DFT results

| compound | symmetry | functional | result | experimental value |
|---|---|---|---|---|
| zirconium cobalt nickel silicide (Zr2CoNiSi2) | C2/m, monoclinic | DFT-r2SCAN | density of states within about 0.2 eV of the Fermi level 0.534 states/eV per atom | - |
| lanthanum iridium gallium germanide (La2Ir4GaGe3) | P-4m2, tetragonal | DFT-r2SCAN | formation energy -0.86 eV per atom | - |
| silicon(IV) oxide | P6222, hexagonal | DFT-PBEsol | static dielectric constant 4.5 | SiO2 (amorphous, quartz glass): static permittivity = 3.8 |
| BaPdZn3 intermetallic | Pm-3m, cubic | DFT-r2SCAN | density of states within about 0.2 eV of the Fermi level 0.442 states/eV per atom | - |